When gaseous BH(NH2) (name: amidohydridoboron) is calculated with ωB97M-V//ωB97X-D3(BJ) (remark: not checked against measurements), the vertical ionization energy is 7.92 eV and the adiabatic ionization energy is 6.78 eV.

We ran PBE0-D3(BJ)//ωB97X-D3(BJ) on gaseous InCl3(NMe3) (name: trichloro(trimethylamine)indium) (remark: not checked against measurements) and found that its vertical ionization energy is 10.32 eV, its adiabatic ionization energy (the cation is in loosely held pieces) is 8.72 eV, its adiabatic electron affinity is 1.36 eV and its anion vertical detachment energy is 2.49 eV.